Q: What does MVS give for InGaSe3 (space group P2_1/m)?
A: The electron effective mass is 0.19 m_e.

Task: estimate the r²SCAN+SOC result for Pt2AuMg3 (space group P4/mmm) (under an applied pressure of 3 GPa).
Answer: density of states within about 0.2 eV of the Fermi level 0.229 states/eV per atom

Task: estimate the RS-DDH result for ordered MgS0.5Se0.5 (space group R-3m) (ε_biax = -1% in the (0001) plane).
Answer: calculated band gap 3.1 eV

Task: estimate the r2SCAN result for double perovskite MgLa2GeO6 (uniaxial [11-20] strain of +3%, laterally clamped).
Answer: static dielectric constant 28